{"formula": "Li₄PbRhO₆", "sg": "C2, monoclinic", "xc": "DFT (r2SCAN)", "Rh–O nearest-neighbor distance [Å]": 1.96, "Li–O nearest-neighbor distance [Å]": 1.99, "Pb–O nearest-neighbor distance [Å]": 2.18}
{"formula": "C₂H₈N₄O₄Se", "sg": "P1̄, triclinic", "xc": "r²SCAN+rVV10", "average QTAIM atomic volume of C [Å3]": 4.2, "average QTAIM atomic volume of H [Å3]": 2.4, "average QTAIM atomic volume of O [Å3]": 16.7, "average QTAIM atomic volume of N [Å3]": 15.9, "average QTAIM atomic volume of Se [Å3]": 15.7}